Simulation summary

formula & space group & case & theory & result & observed \\
\hline
monoclinic Ti3W & No. 11 & - & r2SCAN & crystallographic density Dx 8.09 g/cm3; decomposition energy ΔEd (compound minus competing phases) 69 meV atom⁻¹; cohesive energy (E_coh) 5.46 eV atom⁻¹; total DOS at the Fermi energy 1.42 per eV per atom & - \\
BaCo2RuO5 & Cm & - & r2SCAN+U & computed electronic band gap 0.0 eV & - \\
Cu3HgMnSbO6 & P1 & start: r²SCAN+U & spin-polarised G₀W₀@r2SCAN+U (with r2SCAN+U's spin-orbit coupling added) & separation between the conduction band edge and the lowest unoccupied d state (G0W0+SOC, r2SCAN+U starting point) 0.00 eV & - \\
rhombohedral Ge2NbO6 & No. 161 & - & the learned potential PET-MAD, at its own relaxed structure and not DFT's & MLIP-relaxed volume 15.59 Å³ per atom; formation energy from a machine learning potential at its own optimized geometries -2.087 eV atom⁻¹; ML-potential decomposition energy (negative if stable, all structures relaxed with the same potential) 94 meV atom⁻¹ & - \\
tetragonal Fe3Pd4Au & No. 123 & - & r2SCAN & largest atomic magnetic moment 3.47 Bohr magnetons; saturation magnetic polarisation Js 1.13 T; magnitude of the spin polarization at the Fermi level 62 %; min(E_non-FM) − EFM 12 meV per magnetic atom & - \\
ZrTiCrMn3 & P63mc & - & r2SCAN & net magnetization 0.6 μB per atom & - \\
tetragonal Cu3In3Ga2P2S6 & No. 112 & - & r2SCAN+rVV10 & crystallographic density Dx 4.65 g/cm3; decomposition energy ΔEd (compound minus competing phases) 10 meV atom⁻¹; cohesive energy (E_coh) 3.84 eV atom⁻¹ & - \\
triclinic Y2FeS4 & No. 2 & - & r2SCAN+rVV10 & volume per atom 20 Å³ per atom & - \\
monoclinic BiRuF7 & No. 12 & - & r2SCAN+rVV10 & crystallographic density Dx 6.34 g/cm3; decomposition energy ΔEd (compound minus competing phases) 61 meV atom⁻¹; cohesive energy (E_coh) 3.92 eV atom⁻¹ & - \\
hexagonal chromium heminitride & - & - & PBEsol & shear modulus μ 155 GPa; Young modulus 401 GPa & Young's modulus 313.8 GPa (hexagonal) \\
C14 zirconium dialuminide & - & - & PBEsol & incompressibility 120 GPa & - \\
tetragonal RbFeTe2 & No. 119 & - & r2SCAN & formation enthalpy -0.6 eV atom⁻¹ & - \\
CrTc2O2F7 & C2/c & (211) surface & r2SCAN+U & E_surf 1.2 J/m² & - \\
orthorhombic BiPtIr2O6 & No. 65 & - & r2SCAN & volume per atom 12 Å³ per atom & - \\
Cu2PF & P-1 & no spin & r2SCAN+rVV10 & crystallographic density Dx 5.44 g/cm3; cohesive energy (E_coh) 4.02 eV atom⁻¹; total DOS at the Fermi energy 0.244 per eV per atom & - \\
monoclinic B2O2S & No. 8 & - & derived from diffusion Monte Carlo on cohesion (with LDA's fixed nodes) and from the RPA on formation and cohesion (on r2SCAN's orbitals) & RPA underbinding in the cohesive energy 0.34 eV atom⁻¹ & - \\